Computed values

SmCrO4 in I41/amd; HSE12s; maximum local spin moment: 4.921 Bohr magnetons
Cr3HfTi2N6 in P3m1, no. 156, v(Cr)^× (site 1 of 3), vs. pure elements, 48 atoms/cell; DFT-r2SCAN; energy of formation: 1.06 eV
CaY2Ru, thin (110)-oriented layer, roughly 10 angstroms thick, using the ordered phase's crystallographic axes, outermost calcium atoms replaced by barium; DFT-r2SCAN; DOS near EF (about ±0.2 eV): 0.975 states/eV per atom
SrPd2In in R-3m, no. 166, Sr(i)^×, cell size N_atoms = 32; r2SCAN+D3(BJ); DOS near EF (about ±0.4 eV): 0.446 states/eV per atom
Ba3Zr2TaO9 in P-3m1, no. 164, F(O) (next to 2 Zr), 1 out of 18; r2SCAN+rVV10; substitution energy E_sub: 1.03 eV
BaCu2P4 in Fddd, no. 70; PET-OMAD-S (machine-learned potential); E_form: -0.52 eV per atom
MnFe3PtNi3 (1 1 0) surface in P4mm, no. 99, slab thickness = 5.5 Å; DFT-PBEsol; total magnetic moment per atom: 1.83 μB per atom
ZrPdSn in P63/mmc, no. 194, Pd(Sn)^×, vs. pure elements, 36 atoms/cell; vdW-DF-cx (remark: doubtful: it includes the strain energy of another functional's geometry); energy of formation: 0.08 eV